With DFT-r2SCAN, we obtain for ZnVZr2 (space group P4/mmm, tetragonal) a CIELAB lightness L* of 75, a CIE a* of 1, a CIE b* of 1 and a chroma C* of 1.
Calculations on Li2BeBr4 (space group I-42m) with r2SCAN+rVV10 yield a ⟨V_Bader⟩(Li) of 3.8 Å^3, a ⟨V_Bader⟩(Be) of 2.1 Å^3 and a ⟨V_Bader⟩(Br) of 41.9 Å^3.